Compound, Space group, Method, Result, measured
tetragonal Sn3RhY, "I4mm, No. 107", r²SCAN, occupation n_5p per Sn atom 2.6; barycentre of the filled part of the Sn 5p band referenced to the Fermi energy -3.49 eV, -
monoclinic Sn4Pt2La3, "C2/m, No. 12", r²SCAN, maximum ρλ over the transport axes 38.7 ×10⁻¹⁶ Ω m², -
monoclinic Sn4GaMg, "P2_1/c, No. 14", r²SCAN, "Drude plasma frequency 5.79 eV; rms band velocity at the Fermi level 8.82 ×10⁵ m/s; ρ0 × λ 13.8 ×10⁻¹⁶ Ω m²; ωp,min 4.76 eV; ωp,max 6.85 eV; ρλ product along the best axis 10.2 ×10⁻¹⁶ Ω m²", -
HfMoGe, Pnma, r²SCAN, minimum Mo–Ge interatomic distance 2.56 Å; minimum Hf–Ge interatomic distance 2.75 Å, -
La6CrO12, R-3, r²SCAN, calculated Eg 1.15 eV, -
tetragonal Rb3GeF7, "P4/mbm, No. 127", HSE06, calculated direct band gap 7.00 eV; bandgap calculated with spin–orbit coupling (SOC) 6.99 eV, -
hexagonal Tc2La2Br, "P6_3/mmc, No. 194", r2SCAN+rVV10, absorptive part of the interband relative permittivity at 0.5 eV 14; absorptive part of the interband relative permittivity at 0.75 eV 27; absorptive part of the interband relative permittivity at 1 eV 25; absorptive part of the interband relative permittivity at 1.25 eV 16; absorptive part of the interband relative permittivity at 1.5 eV 20; absorptive part of the interband relative permittivity at 2 eV 14, -
beta-Mg3As2, P-3m1, r²SCAN, energy above the hull (EAH) 31 meV atom⁻¹; E_coh 2.94 eV atom⁻¹; crystal density 3.49 g cm⁻³, "Mg3As2 (D5_3, Ia-3): density 3.165 g/cm³"
monoclinic AgK3F7, "Cm, No. 8", HSE06, calculated direct band gap 2.09 eV, -
tetragonal Cr3V2, "I4/mmm, No. 139", r²SCAN, shear modulus of elasticity 78.4 GPa; Young modulus 193 GPa; Poisson ratio (ν) 0.23; crystal density 6.72 g cm⁻³; bulk modulus 118 GPa; universal anisotropy factor AU 0.46, -
MgNi4Sn5, C2/m, r²SCAN, hyperbolic bandwidth 0.00 eV; absorptive part ε2 of the interband dielectric function averaged from 800 to 2500 nm 46, -
La3Cu4Ge4, Immm, r²SCAN, absorption cross section per unit volume of a small sphere in water from 400 to 700 nm 15 μm²/μm³; absorption cross section per unit volume of a small sphere in water from 700 to 1350 nm 6.9 μm²/μm³, -
Tl4La3CeSe8, R-3m, r2SCAN+rVV10, average volume per atom 31.5 Å³ per atom, -
tetragonal GaAu6Ca, "P4/mmm, No. 123", r²SCAN, first-neighbor distance r(Au–Au) 2.64 Å; minimum Au–Ga interatomic distance 2.66 Å; minimum Ca–Au interatomic distance 3.10 Å, -
TiFe4Al8, I4/mmm, r²SCAN, reflectance at 450 nm 44 %; reflectance at 550 nm 46 %; reflectance at 633 nm 49 %; reflectance at 650 nm 50 %, -
orthorhombic Zn10AgCa, "Pmmm, No. 47", r²SCAN, "perceptual lightness L* 86; a* value 0.00; CIELAB b* (+ yellow, − blue) 0.00; metric chroma C*ab 1", -